{"formula": "film of cubic CaO (100) on chalcopyrite CuAlTe2 (110)", "xc": "r2SCAN+rVV10", "W_sep [J/m2]": 0.545, "shortest nearest-neighbour distance across the interface [Å]": 1.74, "potential step due to the interface dipole [eV]": -1.68}
{"formula": "film of orthorhombic FeAl3Si2 (001) on rock-salt HoAs (100), lattice match 2", "xc": "r2SCAN+rVV10", "W_sep [J/m2]": 1.66, "shortest nearest-neighbour distance across the interface [Å]": 2.35, "Φ(film) − Φ(substrate) [eV]": 0.659}
{"formula": "film of orthorhombic NaAlF4 (010) on InSe (0001) (P-6m2)", "xc": "r2SCAN+rVV10", "W_sep [J/m2]": 0.235, "shortest nearest-neighbour distance across the interface [Å]": 3.05, "potential step due to the interface dipole [eV]": -0.381}
{"formula": "film of cuprite Cu2O (110) on cation-ordered rock-salt Li3NbO4 (110)", "xc": "r2SCAN+rVV10", "W_sep [J/m2]": 1.33, "shortest nearest-neighbour distance across the interface [Å]": 1.88, "potential step due to the interface dipole [eV]": 1.39}
{"formula": "Fm-3m Al(100) on Pm-3m BaMoO3(100)", "xc": "r2SCAN+rVV10", "W_sep [J/m2]": 2.48, "shortest nearest-neighbour distance across the interface [Å]": 1.95, "Φ(film) − Φ(substrate) [eV]": 1.12}
{"formula": "film of tetragonal Cu2ZnGeS4 (110) on orthorhombic Y3GaO6 (110)", "xc": "r2SCAN+rVV10", "W_sep [J/m2]": 0.925, "shortest nearest-neighbour distance across the interface [Å]": 1.94, "potential step due to the interface dipole [eV]": 1.11}
{"formula": "I4/mcm Ta2Ni(211) on I4/mcm Ta2Si(211), fit 3", "xc": "r2SCAN+rVV10", "W_sep [J/m2]": 6.17, "shortest nearest-neighbour distance across the interface [Å]": 2.43, "Φ(film) − Φ(substrate) [eV]": 0.117}
{"formula": "film of hexagonal WN (0001) on hexagonal MoS2 (0001), lattice match 2", "xc": "r2SCAN+rVV10", "remark": "this method failed a lab check: work of separation", "W_sep [J/m2]": 1.69}